First-principles data

* Sr3Al3TaSi2O14 (P321): r²SCAN highest mode slope 4.3 cm-1/GPa, highest mode Gruneisen parameter 0.47, least Gruneisen parameter of modes from 50 cm-1 -0.67, bulk modulus 108 GPa
* B3Ru2 (P6_3/mmc): r²SCAN highest mode slope 3.2 cm-1/GPa, highest mode Gruneisen parameter 1.38, least Gruneisen parameter of modes from 50 cm-1 1.1, bulk modulus 309 GPa
* H6O12P3Sc (R3c): r²SCAN highest mode slope -16.0 cm-1/GPa, highest mode Gruneisen parameter -0.23, least Gruneisen parameter of modes from 50 cm-1 -6.1, bulk modulus 50 GPa
* D0a AlCu3: r²SCAN highest mode slope 4.0 cm-1/GPa, highest mode Gruneisen parameter 1.94, least Gruneisen parameter of modes from 50 cm-1 1.5, bulk modulus 152 GPa
* CoGeSc (Pnma): r²SCAN highest mode slope 4.4 cm-1/GPa, highest mode Gruneisen parameter 1.70, least Gruneisen parameter of modes from 50 cm-1 0.6, bulk modulus 115 GPa
* Br4S9V4 (P4/nmm): r²SCAN+rVV10 highest mode slope 1.7 cm-1/GPa, highest mode Gruneisen parameter 0.05, least Gruneisen parameter of modes from 50 cm-1 -0.1, bulk modulus 17 GPa